Calculated properties

At the DFT-PBE level, Fe2NiGaN (space group P4/mmm) (remark: doubtful) shows a mixing enthalpy with respect to Pm$\bar{3}$m Fe$_{3}$GaN and Pm$\bar{3}$m Ni$_{3}$GaN of -25.37 meV atom⁻¹.

At the PET-OMat-S (machine-learned potential) level, FeNi$_{2}$GaN (space group P4/mmm, no. 123) shows a mixing enthalpy with respect to Pm$\bar{3}$m Fe$_{3}$GaN and Pm$\bar{3}$m Ni$_{3}$GaN of -31.53 meV atom⁻¹.